DD-r2SCANH run on NaLiRaSnSe4 (space group I-4), -0.8% biaxial strain in the (001) plane finished: absorption edge at α = 10 μm⁻¹ = 4.037 eV, optical reflectance for 589 nm light = 15.02 %, n(589 nm) = 2.266, extinction coefficient at 589 nm = 0.000, n(193 nm) = 2.671, extinction coefficient at 193 nm = 1.722
r2SCAN run on GaAlSTeSe (space group P1, triclinic), -1% isotropic strain within the (100) plane finished: absorption edge at α = 10 μm⁻¹ = 2.914 eV, optical reflectance for 589 nm light = 23.40 %, n(589 nm) = 2.874, extinction coefficient at 589 nm = 0.000, n(193 nm) = 1.992, extinction coefficient at 193 nm = 2.216
PBEsol run on strontium stannate (space group Imma, orthorhombic) finished: absorption edge at α = 10 μm⁻¹ = 3.163 eV, optical reflectance for 589 nm light = 15.23 %, n(589 nm) = 2.280, extinction coefficient at 589 nm = 0.003, n(193 nm) = 2.460, extinction coefficient at 193 nm = 0.754
HSE06 run on SrZnF4 (space group I41/a, tetragonal), +1.5% biaxial (100) strain at constant perpendicular cell length finished: absorption edge at α = 10 μm⁻¹ = 8.315 eV, optical reflectance for 589 nm light = 3.095 %, n(589 nm) = 1.427, extinction coefficient at 589 nm = 0.000, n(193 nm) = 1.516, extinction coefficient at 193 nm = 0.000 [expt.: unstrained SrZnF4 (I41/a): refractive index 1.455 (at 589 nm, mean index of uniaxial crystal)]
HSE06 run on CoSnTe (space group P21/c, monoclinic), cell parameters taken from RhSnTe finished: absorption edge at α = 10 μm⁻¹ = 0.825 eV, optical reflectance for 589 nm light = 53.36 %, n(589 nm) = 4.437, extinction coefficient at 589 nm = 2.914, n(193 nm) = 0.985, extinction coefficient at 193 nm = 2.120
GW (G₀W₀@r2SCAN) run on SrBi2O6 (space group P-31m) finished: absorption edge at α = 10 μm⁻¹ = 3.725 eV, optical reflectance for 589 nm light = 11.78 %, n(589 nm) = 2.045, extinction coefficient at 589 nm = 0.000, n(193 nm) = 2.078, extinction coefficient at 193 nm = 0.531
MN12-L run on hafnium germanate (space group I41/a, tetragonal), +2.4% isotropic strain within the (110) plane finished: absorption edge at α = 10 μm⁻¹ = 5.461 eV, optical reflectance for 589 nm light = 11.87 %, n(589 nm) = 2.051, extinction coefficient at 589 nm = 0.000, n(193 nm) = 2.541, extinction coefficient at 193 nm = 0.388
evGW0@r2SCAN run on thortveitite-type indium disilicate, P = 10 GPa finished: absorption edge at α = 10 μm⁻¹ = 7.553 eV, optical reflectance for 589 nm light = 6.175 %, n(589 nm) = 1.661, extinction coefficient at 589 nm = 0.000, n(193 nm) = 1.855, extinction coefficient at 193 nm = 0.026